Calculated properties

Task: estimate the r2SCAN on HSE06 geometries result for Ca on Al's site next to Mg on Al's site in wurtzite AlN in P63mc (charge 0, spin 1, about Cs symmetry, nucleus: Al with 4 N at 1.83 to 1.92 Å, 1.92 Å from the atom with the most spin, mean of 2 alike) (remark: the ground state is unsure; the isotropic part lacks core polarization).
Answer: a$_{iso}$(²⁷Al) -12.6 MHz and ²⁷Al anisotropic hyperfine constant b (A∥ = a + 2b) 0.28 MHz